First-principles data

Calculations on SrAuPb2Ge in I4mm with r²SCAN yield a density of 9.258 g/cm³, a mean distance to the nearest neighbour of 2.896 Å, a lattice constant a of 4.935 Å, a lattice constant c of 11.36 Å and a mean distance from the Pb site to its 8 nearest neighbours of 3.217 Å.
Calculations on Fe2Co7Pt3 in Cm with GGA-PBEsol yield a mean distance from the Pt site to its 12 nearest neighbours of 2.624 Å.
Calculations on PdGeTe4 in P2/m with r²SCAN+D3(BJ) yield a volume of 26 Å³ per atom.
With r²SCAN, we obtain for Lu2CuN3 in Immm a density of states within about 0.2 eV of the Fermi level of 0.394 states/eV per atom.
Calculations on Re2CrMn3 in R-3m with HSE yield a bulk modulus of 369 GPa.
Calculations on Ga2Al4N3P3 in Cm with AM05 (remark: doubtful: it includes the strain energy of another functional's geometry) yield a formation energy of -0.6 eV per atom.
Calculations on VRu4Ge3 in I4/mmm with GAM yield a theoretical band gap of 0.0 eV.
Calculations on rubidium uranate (Rb2UO4) in I4/mmm with r²SCAN yield a hole mass (harmonic mean over directions) of 2.782 m_e.
Calculations on NaHgPS4 in I-4 with AM05 yield a volume of 27 Å³ per atom.
Experiment gives FeCo (Pm-3m) a density of 8.23 g/cm³ (wairauite, calculated from X-ray cell) and a = 2.855 Å (CsCl type (B2)). With r²SCAN, we obtain for B2 FeCo in Pm-3m a density of 8.338 g/cm³, a mean distance to the nearest neighbour of 2.458 Å, a lattice constant a of 2.838 Å and a mean distance from the Fe site to its 12 nearest neighbours of 2.585 Å.
Calculations on Ag2GeS2Te in Imm2 with GGA-PBEsol yield a theoretical band gap of 0.0 eV.
With GGA-PBEsol, we obtain for Cs2InCrBr6 in Fm-3m (remark: not the ground state) a volume of 33 Å³ per atom.
Calculations on MnNi3Ga2 in P-3m1 (spin spiral, turn angle 120°) with DFT-LDA yield a density of states within about 0.4 eV of the Fermi level of 0.645 states/eV per atom and a largest spin moment on one atom of 3.034 μB.
With GGA-PBEsol, we obtain for Ta4V2FeCo in P4/mmm a magnetic moment of 0.0 μB per atom.
With r²SCAN, we obtain for Ba2Ge2AsP3 in C2 (-0.8% [001] uniaxial strain) a volume of 27 Å³ per atom.
Calculations on Sn2SeTe in Pmn2_1 with evGW0@PBEsol yield a theoretical smallest direct gap of 1.029 eV.
With PET-OMat-S (machine-learned potential), we obtain for Y2Cr2C3 in C2/m a volume of 13 Å³ per atom.
Calculations on CaCoS2O8 in C2/m (spin spiral, turn angle 120°) with HSEsol yield a magnetic moment of 0.0 μB per atom.
With HSE, we obtain for TaMoIrRh in Pmmm (fixed WMoIrRh cell) (remark: doubtful) a mean Fermi velocity of 6.489 10⁵ m/s.
With BLYP, we obtain for RbNaCdTe2 in P2/m (remark: doubtful: it includes the strain energy of another functional's geometry) an energy relative to the I-4m2 order of -1.569 meV/atom.
Calculations on Ru5Au in P4/mmm with r²SCAN yield a density of states within about 0.2 eV of the Fermi level of 1.065 states/eV per atom, a shear modulus (Hill average) of 138.1 GPa, a Young's modulus (Hill average) of 355.3 GPa, an elastic constant C11 of 525.6 GPa, an elastic constant C12 of 117.3 GPa and an elastic constant C13 of 206.2 GPa.
Calculations on Cs4MgCdPb2 in C2/m with GGA-PBEsol yield a formation energy of -0.2 eV per atom.
Calculations on C4H20B4F2N2O6 in P-1 (under 3 GPa) with r²SCAN+D3(BJ) yield a shear modulus (Hill average) of 8.57 GPa, a Young's modulus (Hill average) of 23.87 GPa and a Poisson's ratio (Hill average) of 0.392.
With DFT-LDA, we obtain for Zn5SeTe4 in I-4 (fixed Zn5STe4 cell) a theoretical smallest direct gap of 1.415 eV.
With MACE-MPA-0 (machine-learned potential), we obtain for Ag12NiIn3 in P4/mmm (-1.2% uniaxial strain along [001]) an energy relative to the unstrained cell of 0.218 meV/atom and a uniaxial stress, positive in tension of -0.308 GPa.
Calculations on ZrGe2Si3N8 in Cc with GGA-PBEsol yield a static dielectric constant of 10.
Calculations on SrCu2O3 in Pmmn (+1.6% biaxial strain in the (010) plane) with PBEsol+DMFT yield a largest lasting moment of a d shell in the paramagnet of 0.791 μB and a largest instantaneous moment of a d shell of 0.920 μB.
Calculations on ZrMoWN3 in Imm2 with PET-OMat-S (machine-learned potential) yield a lowest optical phonon at the zone centre (negative if imaginary) of -306.8 cm⁻¹.
Calculations on HfZr2Li3 in I4/mmm with r²SCAN yield a density of states within about 0.4 eV of the Fermi level of 0.974 states/eV per atom.
With AM05, we obtain for PbCaSn2O6 in P4/mmm a theoretical band gap of 0.9 eV.
With MACE-MPA-0 (machine-learned potential), we obtain for HfV2C2 in Immm a formation energy of -0.7 eV per atom.
Calculations on NiMo5 in Cmmm with SevenNet-l3i5 (machine-learned potential) yield a lowest optical phonon at the zone centre (negative if imaginary) of 88.57 cm⁻¹.